Computed values

[r2SCAN+rVV10] GaUCl6 (No. 12): calculated energy gap = 1.53 eV
[r²SCAN] Rb4Nb2Si8O23 (No. 2): CBM effective mass = 21.00 m0
[r²SCAN] CaEu2SbO6 (P21/c): compression modulus = 138 GPa
[r²SCAN] La4ZrN5 (I4): C16 = 4.5 GPa